Simulation summary

A Se dopant on an O site in ferroelectric orthorhombic zirconium(IV) oxide (4a site, nearest neighbours 3 Zr + 1 O, d_avg = 2.23 Å) was studied in DD-RSH-CAM (remark: this charge state isn't settled), where its Se–O nearest-neighbour bond length for charge +4 equals 1.76 angstrom, its off-center displacement of Se (charge state +4) equals 1.34 angstrom, its Se–O nearest-neighbour bond length for charge +2 equals 1.83 angstrom, its off-center displacement of Se (charge state +2) equals 0.17 angstrom, its Se–Zr nearest-neighbour bond length for charge 0 equals 2.43 angstrom and its off-center displacement of Se (charge state 0) equals 0.51 angstrom.